Computed values

LiPbSeI [R3m] was studied in rMS-RPBEl, where its formation energy equals -0.80 eV/atom.

Within r2SCAN, SnAu2BaS2Se2 [C2] is found to have a formation energy of -0.86 eV/atom.

GaB2As3 [Imm2] was studied in r2SCAN, where its formation energy equals -0.10 eV/atom.

Within HSE06, fergusonite NbYO4 [C2/c] is found to have a formation energy of -3.31 eV/atom.

Within optB88-vdW, SnTiO3 [P21/m] (remark: doubtful: it includes the strain energy of another functional's geometry) is found to have a formation energy of -2.59 eV/atom.

zirconium aluminum silicide (Zr2AlSi2) [Immm] was studied in HSE06, where its formation energy equals -0.83 eV/atom.

Within PET-MAD-S 1.6 (machine-learned potential), CaHg2Zn2Te5 [R3m] is found to have a formation energy of -0.60 eV/atom.

Within PBEsol, half-Heusler PtHfGe is found to have a formation energy of -1.00 eV/atom.

tantalum indium carbide (Ta2InC) [R3m] was studied in HSE06, where its formation energy equals -0.52 eV/atom.

Within MS-PBEl, calcium silver sulfide (CaAg2S2) [I4_1/amd] (remark: doubtful: it includes the strain energy of another functional's geometry) is found to have a formation energy of -0.84 eV/atom.

Within r2SCAN+rVV10, tantalum manganese sulfide (TaMn2S6) [C2/m] is found to have a formation energy of -1.00 eV/atom.

Mg3RhAg2 intermetallic [P4/mmm] was studied in PET-MAD-S 1.6 (machine-learned potential), where its formation energy equals -0.35 eV/atom.

Mo4Si2CN [P-3m1] was studied in optB86b-vdW, where its formation energy equals -0.19 eV/atom.

cesium potassium gold chloride (Cs2K2AuCl3) [P4/mmm] was studied in MACE-MPA-0 (machine-learned potential), where its formation energy equals -1.59 eV/atom.

Within HSE06, IrSi2 [Cmce] is found to have a formation energy of -0.61 eV/atom.

Within PET-OMat-S (machine-learned potential), Cs2NaTaTe2Se2 [C2] is found to have a formation energy of -0.94 eV/atom.

NbAl intermetallic [Cmcm] was studied in r2SCAN, where its formation energy equals -0.32 eV/atom.

In5Ga2As7 [I-4m2] was studied in r2SCAN+D3(BJ), where its formation energy equals -0.37 eV/atom.

Within r2SCAN+SOC, Mg3Cu3In intermetallic [R-3m] is found to have a formation energy of -0.01 eV/atom.

Within LDA, barium aluminum carbide (BaAl2C2) [P-3m1] is found to have a formation energy of -0.01 eV/atom.

manganese gallium silicide (MnGaSi) [I4/mmm] was studied in SevenNet-0 (machine-learned potential), where its formation energy equals -0.28 eV/atom.

Within RPA@r2SCAN, cubic perovskite AlYO3 is found to have a formation energy of -3.58 eV/atom. As measured, AlYO3 (perovskite, Pnma) has a formation enthalpy of -3.7589 eV/atom (298 K).

Zn2BN2Cl [C2/c] was studied in optB88-vdW, where its formation energy equals -0.93 eV/atom.

HfNi4Au intermetallic [F-43m] was studied in RPA@r2SCAN, where its formation energy equals -0.39 eV/atom.